With r2SCAN+rVV10//rev-vdW-DF2, we obtain for the reaction RhCp(CO)2* → RhCp(CO)* + CO* on Rh(100) (remark: the same calculation in rev-vdW-DF2 missed its lab check) a transition-state energy referenced to the vapor-phase reactant of -4.61 eV.